Computed values

Sn2CoMn [P2/m, no. 10] by PBE => magnetization M 0.68 μB per atom
Pt3Fe [P4/mmm, no. 123], (001) in-plane biaxial strain of +2.25%, no out-of-plane cell relaxation by LAK => magnetization M 0.00 μB per atom [experiment: unstrained Pt3Fe (disordered fcc, Fm-3m): saturation moment per atom = 1 μB (disordered by cold working, low temperature)]
NaY2FeO6 [R-3], +3% uniaxial strain along [0001], other dimensions held by LDA => magnetization M 0.30 μB per atom
Mn2BaF7 [C2/c, no. 15] by r2SCAN => magnetization M 0.90 μB per atom